DFT results

r²SCAN gives Ca₅ZnO₆ (No. 12) an average sound velocity v_m of 4.74 km s⁻¹, a longitudinal sound velocity along the fastest direction of 7.73 km s⁻¹, a minimum sound velocity over all directions of 3.78 km s⁻¹, a characteristic acoustic impedance of the polycrystalline material of 28.8 MRayl and a Cahill's glass limit of the phonon thermal conductivity at 300 K of 1.27 W/m·K.
r²SCAN predicts that zinc-blende ZnS (No. 216) has an average sound velocity v_m of 3.27 km s⁻¹, a longitudinal sound velocity along the fastest direction of 5.97 km s⁻¹, a minimum sound velocity over all directions of 2.29 km s⁻¹, a characteristic acoustic impedance of the polycrystalline material of 22.9 MRayl and a Cahill's glass limit of the phonon thermal conductivity at 300 K of 0.79 W/m·K.
r²SCAN gives Ruddlesden–Popper Sr₃Sn₂O₇ (No. 36) an average sound velocity v_m of 3.69 km s⁻¹, a longitudinal sound velocity along the fastest direction of 6.31 km s⁻¹, a minimum sound velocity over all directions of 2.80 km s⁻¹, a characteristic acoustic impedance of the polycrystalline material of 36.5 MRayl and a Cahill's glass limit of the phonon thermal conductivity at 300 K of 1.04 W/m·K.
r²SCAN gives BiGaTeO6 (P312) an average sound velocity v_m of 3.39 km s⁻¹, a longitudinal sound velocity along the fastest direction of 6.48 km s⁻¹, a minimum sound velocity over all directions of 2.55 km s⁻¹, a characteristic acoustic impedance of the polycrystalline material of 41.8 MRayl and a Cahill's glass limit of the phonon thermal conductivity at 300 K of 1.05 W/m·K.
r2SCAN+rVV10 gives WTe₃O₁₂ (No. 148) an average sound velocity v_m of 4.33 km s⁻¹, a longitudinal sound velocity along the fastest direction of 8.03 km s⁻¹, a minimum sound velocity over all directions of 3.16 km s⁻¹, a characteristic acoustic impedance of the polycrystalline material of 42.4 MRayl and a Cahill's glass limit of the phonon thermal conductivity at 300 K of 1.30 W/m·K.
r2SCAN+rVV10 gives B4 MgSe an average sound velocity v_m of 2.54 km s⁻¹, a longitudinal sound velocity along the fastest direction of 4.83 km s⁻¹, a minimum sound velocity over all directions of 2.17 km s⁻¹, a characteristic acoustic impedance of the polycrystalline material of 15.5 MRayl and a Cahill's glass limit of the phonon thermal conductivity at 300 K of 0.55 W/m·K.
r2SCAN+rVV10 gives CuGa2AsTe2 (I-4m2) an average sound velocity v_m of 2.62 km s⁻¹, a longitudinal sound velocity along the fastest direction of 4.54 km s⁻¹, a minimum sound velocity over all directions of 1.94 km s⁻¹, a characteristic acoustic impedance of the polycrystalline material of 24.9 MRayl and a Cahill's glass limit of the phonon thermal conductivity at 300 K of 0.55 W/m·K.
r2SCAN+rVV10 predicts that Mn2FeO5 (Cmcm) (remark: metallic, and in good metals electrons carry most of the heat) has an average sound velocity v_m of 4.09 km s⁻¹, a longitudinal sound velocity along the fastest direction of 8.37 km s⁻¹, a minimum sound velocity over all directions of 3.03 km s⁻¹, a characteristic acoustic impedance of the polycrystalline material of 35.4 MRayl and a Cahill's glass limit of the phonon thermal conductivity at 300 K of 1.32 W/m·K.
r²SCAN predicts that ScGaO₃ (No. 12) has an average sound velocity v_m of 4.34 km s⁻¹, a longitudinal sound velocity along the fastest direction of 8.45 km s⁻¹, a minimum sound velocity over all directions of 3.14 km s⁻¹, a characteristic acoustic impedance of the polycrystalline material of 34.2 MRayl and a Cahill's glass limit of the phonon thermal conductivity at 300 K of 1.29 W/m·K.
r²SCAN gives Mg₂ZnS₃ (No. 36) an average sound velocity v_m of 3.36 km s⁻¹, a longitudinal sound velocity along the fastest direction of 6.23 km s⁻¹, a minimum sound velocity over all directions of 2.84 km s⁻¹, a characteristic acoustic impedance of the polycrystalline material of 16.2 MRayl and a Cahill's glass limit of the phonon thermal conductivity at 300 K of 0.77 W/m·K.
r²SCAN gives MgCN₂ (No. 166) an average sound velocity v_m of 3.37 km s⁻¹, a longitudinal sound velocity along the fastest direction of 12.77 km s⁻¹, a minimum sound velocity over all directions of 1.48 km s⁻¹, a characteristic acoustic impedance of the polycrystalline material of 19.0 MRayl and a Cahill's glass limit of the phonon thermal conductivity at 300 K of 1.29 W/m·K.
r²SCAN predicts that Li₂ZrN₂ (No. 164) has an average sound velocity v_m of 5.76 km s⁻¹, a longitudinal sound velocity along the fastest direction of 9.33 km s⁻¹, a minimum sound velocity over all directions of 4.80 km s⁻¹, a characteristic acoustic impedance of the polycrystalline material of 36.6 MRayl and a Cahill's glass limit of the phonon thermal conductivity at 300 K of 1.59 W/m·K.
r²SCAN predicts that Lu₂(CN₂)₃ (No. 167) has an average sound velocity v_m of 2.47 km s⁻¹, a longitudinal sound velocity along the fastest direction of 8.27 km s⁻¹, a minimum sound velocity over all directions of 1.78 km s⁻¹, a characteristic acoustic impedance of the polycrystalline material of 23.7 MRayl and a Cahill's glass limit of the phonon thermal conductivity at 300 K of 0.81 W/m·K.
r2SCAN+U predicts that shcherbinaite (V₂O₅) has an average sound velocity v_m of 3.34 km s⁻¹, a longitudinal sound velocity along the fastest direction of 8.58 km s⁻¹, a minimum sound velocity over all directions of 2.14 km s⁻¹, a characteristic acoustic impedance of the polycrystalline material of 19.3 MRayl and a Cahill's glass limit of the phonon thermal conductivity at 300 K of 1.07 W/m·K.
r²SCAN predicts that CaAu₂O₄ (No. 88) has an average sound velocity v_m of 2.68 km s⁻¹, a longitudinal sound velocity along the fastest direction of 5.20 km s⁻¹, a minimum sound velocity over all directions of 1.82 km s⁻¹, a characteristic acoustic impedance of the polycrystalline material of 41.0 MRayl and a Cahill's glass limit of the phonon thermal conductivity at 300 K of 0.86 W/m·K.
r²SCAN gives SiTeS (P21/c) an average sound velocity v_m of 1.07 km s⁻¹, a longitudinal sound velocity along the fastest direction of 3.43 km s⁻¹, a minimum sound velocity over all directions of 0.39 km s⁻¹, a characteristic acoustic impedance of the polycrystalline material of 7.0 MRayl and a Cahill's glass limit of the phonon thermal conductivity at 300 K of 0.25 W/m·K.
r2SCAN+U gives Ga₄V₂O₉ (No. 15) an average sound velocity v_m of 4.44 km s⁻¹, a longitudinal sound velocity along the fastest direction of 8.30 km s⁻¹, a minimum sound velocity over all directions of 3.56 km s⁻¹, a characteristic acoustic impedance of the polycrystalline material of 45.6 MRayl and a Cahill's glass limit of the phonon thermal conductivity at 300 K of 1.43 W/m·K.
r²SCAN gives BaNdAl₃O₇ (No. 35) an average sound velocity v_m of 3.84 km s⁻¹, a longitudinal sound velocity along the fastest direction of 7.20 km s⁻¹, a minimum sound velocity over all directions of 2.72 km s⁻¹, a characteristic acoustic impedance of the polycrystalline material of 30.0 MRayl and a Cahill's glass limit of the phonon thermal conductivity at 300 K of 1.08 W/m·K.
r²SCAN predicts that W2Mo3Si3 (Ibam) (remark: metallic, and in good metals electrons carry most of the heat) has an average sound velocity v_m of 3.93 km s⁻¹, a longitudinal sound velocity along the fastest direction of 6.75 km s⁻¹, a minimum sound velocity over all directions of 3.27 km s⁻¹, a characteristic acoustic impedance of the polycrystalline material of 69.7 MRayl and a Cahill's glass limit of the phonon thermal conductivity at 300 K of 1.08 W/m·K.
r²SCAN predicts that wurtzite-derived Zn₂PN₃ has an average sound velocity v_m of 4.89 km s⁻¹, a longitudinal sound velocity along the fastest direction of 8.31 km s⁻¹, a minimum sound velocity over all directions of 4.11 km s⁻¹, a characteristic acoustic impedance of the polycrystalline material of 42.5 MRayl and a Cahill's glass limit of the phonon thermal conductivity at 300 K of 1.45 W/m·K.
r2SCAN+rVV10 predicts that Mo2TeSe3 (P3m1) has an average sound velocity v_m of 2.21 km s⁻¹, a longitudinal sound velocity along the fastest direction of 4.91 km s⁻¹, a minimum sound velocity over all directions of 1.51 km s⁻¹, a characteristic acoustic impedance of the polycrystalline material of 25.6 MRayl and a Cahill's glass limit of the phonon thermal conductivity at 300 K of 0.55 W/m·K.
r2SCAN+U predicts that weberite-type Ca₂Sb₂O₇ has an average sound velocity v_m of 4.78 km s⁻¹, a longitudinal sound velocity along the fastest direction of 7.84 km s⁻¹, a minimum sound velocity over all directions of 4.02 km s⁻¹, a characteristic acoustic impedance of the polycrystalline material of 38.4 MRayl and a Cahill's glass limit of the phonon thermal conductivity at 300 K of 1.29 W/m·K.
r²SCAN gives zircon-type NbBO₄ an average sound velocity v_m of 6.04 km s⁻¹, a longitudinal sound velocity along the fastest direction of 11.04 km s⁻¹, a minimum sound velocity over all directions of 4.11 km s⁻¹, a characteristic acoustic impedance of the polycrystalline material of 50.6 MRayl and a Cahill's glass limit of the phonon thermal conductivity at 300 K of 1.71 W/m·K.
r²SCAN predicts that SrZr₄(AsO₄)₆ (No. 148) has an average sound velocity v_m of 3.37 km s⁻¹, a longitudinal sound velocity along the fastest direction of 5.89 km s⁻¹, a minimum sound velocity over all directions of 2.59 km s⁻¹, a characteristic acoustic impedance of the polycrystalline material of 19.2 MRayl and a Cahill's glass limit of the phonon thermal conductivity at 300 K of 0.89 W/m·K.
r²SCAN gives Sc₂O₂S (No. 194) an average sound velocity v_m of 4.96 km s⁻¹, a longitudinal sound velocity along the fastest direction of 8.32 km s⁻¹, a minimum sound velocity over all directions of 4.09 km s⁻¹, a characteristic acoustic impedance of the polycrystalline material of 30.8 MRayl and a Cahill's glass limit of the phonon thermal conductivity at 300 K of 1.29 W/m·K.
r²SCAN predicts that La3NTe3 (Pnma) has an average sound velocity v_m of 2.11 km s⁻¹, a longitudinal sound velocity along the fastest direction of 3.66 km s⁻¹, a minimum sound velocity over all directions of 1.68 km s⁻¹, a characteristic acoustic impedance of the polycrystalline material of 20.9 MRayl and a Cahill's glass limit of the phonon thermal conductivity at 300 K of 0.39 W/m·K.
r2SCAN+U predicts that VO (Pmmn) has an average sound velocity v_m of 4.69 km s⁻¹, a longitudinal sound velocity along the fastest direction of 9.05 km s⁻¹, a minimum sound velocity over all directions of 3.33 km s⁻¹, a characteristic acoustic impedance of the polycrystalline material of 42.1 MRayl and a Cahill's glass limit of the phonon thermal conductivity at 300 K of 1.47 W/m·K.
r²SCAN predicts that Cd₄MnTe₅ (No. 82) has an average sound velocity v_m of 1.76 km s⁻¹, a longitudinal sound velocity along the fastest direction of 3.46 km s⁻¹, a minimum sound velocity over all directions of 1.23 km s⁻¹, a characteristic acoustic impedance of the polycrystalline material of 18.0 MRayl and a Cahill's glass limit of the phonon thermal conductivity at 300 K of 0.33 W/m·K.
r2SCAN+U predicts that Sr₂Co(SO₃)₃ (No. 2) has an average sound velocity v_m of 2.75 km s⁻¹, a longitudinal sound velocity along the fastest direction of 5.60 km s⁻¹, a minimum sound velocity over all directions of 2.01 km s⁻¹, a characteristic acoustic impedance of the polycrystalline material of 17.0 MRayl and a Cahill's glass limit of the phonon thermal conductivity at 300 K of 0.83 W/m·K.
r²SCAN gives Gd₄O₄Se₃ (No. 38) an average sound velocity v_m of 2.37 km s⁻¹, a longitudinal sound velocity along the fastest direction of 5.09 km s⁻¹, a minimum sound velocity over all directions of 0.99 km s⁻¹, a characteristic acoustic impedance of the polycrystalline material of 32.4 MRayl and a Cahill's glass limit of the phonon thermal conductivity at 300 K of 0.64 W/m·K.